Simulation summary

According to PET-OMAD-S (machine-learned potential), Ca$_2$VIr$_3$ (P6$_3$/mmc, #194) has a C44 of 36.54 GPa, a VRH Poisson's ratio of 0.334, an aggregate compressional wave velocity V$_P$ of 4.512 km s⁻¹, a transverse acoustic velocity v$_T$ in polycrystalline form of 2.252 km s⁻¹ and a Debye characteristic temperature from elastic data of 291.5 K. At the r2SCAN+SOC level, a (1 0 0)-oriented ZrS surface (P4/nmm, #129) (5.4 Å thick layer) shows a near-Fermi-level density of states (DOS, window half-width ≈ 0.2 eV) of 0.912 states/eV per atom. According to HSE, the W$_{\mathrm{Ti}}$ defect in ZrTi$_2$Mo (P4/mmm, #123) (site fraction 1/16) (remark: doubtful: the cells may differ in a second way, such as a distortion that only some of them made, so their differences needn't come from the stated change) has a near-Fermi-level density of states (DOS, window half-width ≈ 0.4 eV) of 0.891 states/eV per atom. According to GGA-PBEsol, a (1 1 0)-oriented VCr surface (Imma, #74) (7.0 Å thick layer) has a work function Φ of 4.13 eV.